DFT results

| Crystal | Space group | Theory | Bulk modulus B [GPa] |
|---|---|---|---|
| AsDyTe | Pnma | r2SCAN | 71 |